Calculated properties

WMo9Ge4Si2 (P1), Sn substituting for Si (SnSi) (next to 10 Mo), 1/4 substitution by v2-sregTM => density of states within about 0.4 eV of the Fermi energy 0.652 states/eV per atom